DFT-r2SCAN predicts that one impact of a neutral 56 eV Ar atom on C(0001) (graphite) (incident along the normal, aimed at a point 0.1 Å from the middle of the widest gap between the top atoms, on a line that passes 1.32 Å from C at the top and 1.36 Å from C at the top, slab at 0 K, at the moment of the greatest force on the projectile) (remark: not checked against measurements; one trajectory, not a mean) has a potential energy (relative to the slab at rest and the projectile far away) of 23.05 eV. DFT (LDA) predicts that wz-AlN:Mg,Ti with 8.33% Mg and 8.33% Ti as percentages of all cation sites (single-domain (0001) epitaxial film, -1% biaxial strain, alloy modeled by one Al₄₀Mg₄Ti₄N₄₈ SQS) (remark: not checked against measurements) has an elastic constant C11 of 373 GPa, an elastic constant C12 of 159 GPa, an elastic constant C13 of 123 GPa, an elastic constant C33 of 326 GPa and an elastic constant C44 of 101 GPa. r2SCAN+rVV10 predicts that ZrCl₄ on the α-cristobalite SiO₂(101) facet with 4.9 Si–CH₃ moieties per nm² (molecular adsorption, coverage 0.61 nm⁻²) has a net Bader charge on the adsorbate of 0.00 e and a vacuum level shift on adsorption of 0.17 eV. RPBE on rescaled PBEsol geometries predicts that the (4 3 1̄) free surface of AlNi (Pm3̄m, cubic) (unreconstructed (110) vicinal) (remark: not checked against measurements) has a surface energy of 1.61 J/m². DFT-r2SCAN gives the (42-61) twin boundary in WC-type WC (remark: not checked against measurements) a work of cleaving the perfect crystal on the boundary's planes of 8.46 J/m². transition-state theory on rev-vdW-DF2//r2SCAN+rVV10 gives HfCl4 adsorbed on a full inhibitor layer of 2,2,6,6-tetramethyl-3,5-heptanedione (enol) (bound by Hthd + OH* → C11H19O2* + H2O; 1.7 per nm²), less one molecule per cell, on a-HfO₂ slab with 6.7 surface OH per nm² (A = 1.19 nm², P = 10 Pa) (remark: not checked against measurements; one patch of a glass that a learned potential made; with estimated vibrations) a log10 of the equilibrium fractional coverage by the intact molecule, ignoring reactions (250 °C) of 0.0. PBEsol (partly with r2SCAN force constants) + T-matrix and Boltzmann transport gives C_O in sapphire (Al₂O₃) (q = -2, n_def = 1 × 10²⁰ cm⁻³, no scattering by free carriers) (remark: the same calculation in r2SCAN missed its lab check on dopants that give free carriers; the change in the bonds probably reaches beyond the atoms calculated) a mean phonon-defect scattering rate from the mass change alone (2 THz) of 0.0017 ns⁻¹, a mean phonon-defect scattering rate from the mass change alone (3 THz) of 0.0083 ns⁻¹, a mean phonon-defect scattering rate from the mass change alone (4 THz) of 0.026 ns⁻¹, a mean phonon-defect scattering rate from the mass change alone (6 THz) of 0.14 ns⁻¹, a mean phonon-defect scattering rate from the mass change alone (8 THz) of 0.30 ns⁻¹ and a mean phonon-defect scattering rate from the mass change alone (12 THz) of 6.7 ns⁻¹. transition-state theory on optB88-vdW//r2SCAN+rVV10 gives the reaction [C2H5O]* + Ru(EtCp)2 → EtCp* + [C2H5O]Ru(EtCp) (Ru(EtCp)2 = bis(ethylcyclopentadienyl)ruthenium) at a full inhibitor layer of ethanol (bound by EtOH → C2H5O* + ½ H2; 5.4 per nm²) on Co(0001) (clean surface) (A = 1.47 nm², P = 10 Pa) (remark: not checked against measurements; a higher saddle may lie on the way; an inhibitor lifts off the surface, over an unknown barrier; an unconfirmed saddle; with estimated vibrations) a log10 of the net rate per site in s⁻¹, ignoring competing reactions (150 °C) of -30.7, a log10 of the net rate per site in s⁻¹, ignoring competing reactions (250 °C) of -25.1 and a log10 of the net rate per site in s⁻¹, ignoring competing reactions (350 °C) of -21.2.